Task: estimate the r²SCAN+rVV10 result for a free-standing (011) film of 4 cation layers cut from polar orthorhombic (Pca21) HfO2 (polar axis c, 1×2 cell, with 1 × (O²⁻ added on the positive face and O²⁻ taken off on the negative face) per 74 Å² cell, faces named by its polarization as cut) (remark: not checked against measurements; the film left that phase as it relaxed, and what it became depends on the search).
Answer: mean cation–O bond length for 2-coordinate O on the positively polarized surface 1.99 angstrom, average Bader charge on O atoms bonded to 2 cations at the positively polarized surface -1.23 e, mean cation–O bond length for 3-coordinate O on the positively polarized surface 2.11 angstrom and average Bader charge on O atoms bonded to 3 cations at the positively polarized surface -1.29 e

Q: What does r²SCAN+rVV10 give for a free-standing Hf₀.₅Zr₀.₅O₂ slab (parent phase: polar orthorhombic Pca21, orientation: (010), cation layers: 7) (clean slab, c as the polar axis, Hf layers alternating with Zr layers) (remark: not checked against measurements)?
A: The average metal–oxygen bond distance for O bonded to 2 cations on the side with the lower vacuum level is 1.98 angstrom, the average QTAIM atomic charge of O coordinated to 2 cations at the surface with the lower vacuum level is -1.22 e, the average metal–oxygen bond distance for O bonded to 4 cations on the side with the lower vacuum level is 2.22 angstrom and the average QTAIM atomic charge of O coordinated to 4 cations at the surface with the lower vacuum level is -1.37 e.

Q: What does r²SCAN+rVV10 give for a free-standing ZrO₂ slab (parent phase: polar orthorhombic Pca21, orientation: (001), cation layers: 3) (uncapped clean surfaces, c-axis polar, sides named for the polarization inherited from the bulk on cutting) (remark: not checked against measurements; the film left that phase as it relaxed, and what it became depends on the search)?
A: The mean cation–O bond length for 2-coordinate O on the positively polarized surface is 2.03 angstrom, the average Bader charge on O atoms bonded to 2 cations at the positively polarized surface is -1.28 e, the mean cation–O bond length for 3-coordinate O on the positively polarized surface is 2.11 angstrom and the average Bader charge on O atoms bonded to 3 cations at the positively polarized surface is -1.33 e.